Simulation summary

Q: What does AMSET without the carriers' screening of phonons (r2SCAN's bands fitted to HSE06's, with spin-orbit coupling) give for CuMgInTe3 (Cm)?
A: The share of polar phonons in the pure crystal's scattering of holes at 600 K is 95 %, the ratio of the best axis's peak power factor with holes at 600 K by AMSET to the worst axis's at that doping is 3.0, the peak power factor with holes at 600 K by AMSET along the best axis is 27.4 μW/(cm K²), the conductivity with 10¹⁹ holes per cm³ at 600 K by AMSET is 40 S/cm and the mobility with 10¹⁹ holes per cm³ at 600 K by AMSET is 25 cm²/(V s).